Simulation summary

Compound, Case, Theory, Remark, Reverse barrier (from the adsorbed products) [eV]
otherwise clean GaSb(110) surface, "reaction AsH2* + H* → AsH* + H2(g) (elimination from an adsorbed fragment; the group's H leaves with the other site's H) at two bonded surface atoms (Ga-AsH2 and Sb-H), cell cross-section 1.58 nm² parallel to the surface", rev-vdW-DF2//r2SCAN+rVV10, not checked against measurements; the path's product lies well above the lowest, 0.97